compound, symmetry, method, remark, magnetic moment [Bohr magnetons per atom]
triclinic PtPdCd2Sm4O12, P-1, HSEsol, 4f moments left out, 0.00
triclinic Ti29N30, P-1, r2SCAN, -, 0.00